DFT results

1. rhombohedral perovskite LAO, iron substituting for aluminum, in its lowest form at each charge: DFT-HSE06 (remark: rough, as the host's stress is far from linear; the supercell may bias an open shell's anisotropy; not checked against measurements) hydrostatic strain-induced shift in formation energy for charge state q = 0 at ΔV/V = -1.5% 128 meV, hydrostatic strain-induced shift in formation energy for charge state q = 0 at ΔV/V = +1.5% -123 meV, E_form(ε_biax = +2%) − E_form(ε_biax = 0), (001) plane, q = 0 -279 meV, change in defect formation energy at -1% strain under uniaxial stress along [100] for charge state 0, most favorable orientation 28 meV, change in defect formation energy at +1% strain under uniaxial stress along [100] for charge state 0, most favorable orientation -36 meV